| Crystal | Space group | Theory | Result |
|---|---|---|---|
| K2TiW3O12 | R-3m | r2SCAN | O 2p orbital occupancy per atom 4.9; oxygen 2p band centre (filled states only, valence band top at zero) -2.28 eV |
| Ba2Pt2Au | Immm, #71 | r2SCAN | Ba 5p orbital occupancy per atom 6.0; occupied Ba 5p band center relative to the Fermi level -13.94 eV; Pt 5d orbital occupancy per atom 9.4; occupied Pt 5d band center relative to the Fermi level -2.72 eV; Au 5d orbital occupancy per atom 9.8; occupied Au 5d band center relative to the Fermi level -4.64 eV |
| In3Sn | Immm | r2SCAN | In 5s orbital occupancy per atom 1.3; occupied In 5s band center relative to the Fermi level -4.47 eV; In 5p orbital occupancy per atom 1.7; occupied In 5p band center relative to the Fermi level -3.69 eV; Sn 5s orbital occupancy per atom 1.6; occupied Sn 5s band center relative to the Fermi level -6.53 eV |
| V5Ru6Ge | P2/m | r2SCAN | Ge 4p orbital occupancy per atom 2.9; occupied Ge 4p band center relative to the Fermi level -4.82 eV |
| C18H17ClN2O2 | P-1, #2 | r²SCAN+rVV10 | C 2p orbital occupancy per atom 2.7; carbon 2p band centre (filled states only, valence band top at zero) -5.54 eV; H 1s orbital occupancy per atom 0.7; hydrogen 1s band centre (filled states only, valence band top at zero) -6.29 eV; O 2p orbital occupancy per atom 4.3; oxygen 2p band centre (filled states only, valence band top at zero) -4.76 eV |
| NaEuP2O7 | P21/c, #14 | r2SCAN | O 2p orbital occupancy per atom 5.0; oxygen 2p band centre (filled states only, valence band top at zero) -2.73 eV |
| Ta2NbRh | Ama2, #40 | r2SCAN | Ta 5d orbital occupancy per atom 3.9; occupied Ta 5d band center relative to the Fermi level -2.40 eV; Nb 4d orbital occupancy per atom 4.3; occupied Nb 4d band center relative to the Fermi level -2.38 eV; Rh 4d orbital occupancy per atom 8.1; occupied Rh 4d band center relative to the Fermi level -3.36 eV |
| Ag2CuSbSe4 | I-42m, #121 | r²SCAN+rVV10 | Ag 4d orbital occupancy per atom 9.8; occupied Ag 4d band center relative to the Fermi level -3.82 eV; Cu 3d orbital occupancy per atom 9.7; occupied Cu 3d band center relative to the Fermi level -2.19 eV; Sb 5s orbital occupancy per atom 1.6; occupied Sb 5s band center relative to the Fermi level -10.67 eV |